Calculated properties

- Hf2S in P63/mmc, manganese on the hafnium site, on 1 of 16 sublattice sites: DFT (PBEsol) density of states within about 0.4 eV of the Fermi level 0.462 states/eV per atom, spin polarisation near the Fermi level 7.90 %, net spin moment of the cell 4.355 μB, largest spin moment on one atom 3.605 μB